## β-Si3N4(10-10) surface bearing 4.5 NH2 and 4.5 NH per nm², with 6.0 HCl per nm² adsorbed, lateral cell area of 1.32 nm²
r²SCAN+rVV10 results
Bader charge state (average net charge) of newly added H attached to 1 N: 0.47 e
mean bonded H-N interatomic distance, added H attached to 1 N: 1.032 Å

## MgO(111) (hydroxylated, initial bridging OH: 13.1 nm⁻², OH replaced by Cl: 9.8 nm⁻²), lateral cell area of 0.92 nm²
r²SCAN+rVV10 results
remark: a rebuilt layer, which a real surface needn't reach
Bader charge state (average net charge) of newly added Cl attached to 2 Mg: -0.86 e
mean bonded Cl-Mg interatomic distance, added Cl attached to 2 Mg: 2.366 Å